Crystal, System, Functional, Remark, Electrostatic potential step with 3×10¹³ electrons per cm² [mV]
monolayer MoSe₂ on monolayer WSe₂ at 0° twist with AbA BcB stacking, "sites lettered from the bottom, anions in capitals, strained to a common lattice, doped by two symmetric gates, carriers at 300 K, atoms held fixed, steps are vacuum above minus below, each extrapolated to the plane midway between the outermost atoms", DFT-LDA, the same calculation in r2SCAN+rVV10 missed its lab check, -150.3
AbA BcB AbA BcB polytype of 4-layer MoSe₂, "planes listed from the bottom, A/B/C for anions, doped via symmetric top and back gates, Fermi-Dirac smearing of 300 K, coordinates frozen, lower vacuum potential subtracted from upper, both extrapolated to halfway between the outermost atoms", r2SCAN+rVV10, this method missed its lab check, -20.8